cubic Li₈Rh₄Al₃Ga (No. 215); DFT (r2SCAN) (remark: doubtful: two programs disagree under PBEsol); mean distance from Ga to its 8 nearest neighbours 2.561 Å
monoclinic Fe₁₆InGa (No. 12); DFT-PBEsol; mean distance from Ga to its 8 nearest neighbours 2.515 Å; mean distance from In to its 8 nearest neighbours 2.561 Å